## InGa6As5Sb2 in Imm2, +2% (001) biaxial strain, out-of-plane dimension fixed
r²SCAN results
remark: without LO-TO splitting
ω_max(Γ): 253 cm^-1

## Ti2PdAl3 in R-3m, at the lattice parameters of Zr2PdAl3
HSE results
remark: without LO-TO splitting
ω_max(Γ): 448 cm^-1

## RuNO2F6 in Cmmm, at 6 GPa
rVV10 results
remark: without LO-TO splitting
ω_max(Γ): 2328 cm^-1

## CsRbAu2Te2Se4 in C2
GGA-PBEsol results
remark: without LO-TO splitting
ω_max(Γ): 230 cm^-1